First-principles data

amorphous InGaZnO4 of low density (5.24 g/cm³), O atom (bonded to 2 Ga and 1 Zn; 3.11 Å from the defect) at an O vacancy holding one H (charge +1; as H on metal; the missing O was bonded to 2 In, 1 Ga and 1 Zn; nearest metals Ga at 1.8 Å, Zn at 2.0 Å, In at 2.5 Å, In at 3.1 Å and In at 3.7 Å); r²SCAN (remark: not checked against measurements; a learned potential made the glass; without the cell's charged background, about 0.2 eV higher per unit of positive charge; with the core hole its sign may differ); initial-state ΔBE(O 1s) vs. the O mean in the defect-free film: -0.20 eV; change in the atom's initial-state O 1s binding energy on introducing the defect: -0.37 eV